DFT results

Crystal; System; Functional; Remark; IAO-derived net atomic charge q(Hf) in the ground state [e]
interface model of orthorhombic Hf0.5Zr0.5O2(100) on a-SiO2; "Hf atom (bonded to 6 O at 1.97 to 2.40 Å; 3.1 Å from the defect's centre; 1.3 Å into the orthorhombic Hf0.5Zr0.5O2 from the interface) at an O vacancy with added N (charge +5; 1.4 Å into the amorphous SiO2 from the interface) in a stack"; DFT-HSE06; "one small model of the interface; the alloy is an ordered stand-in; includes a wider rearrangement of the stack; atoms move off their sites"; 1.56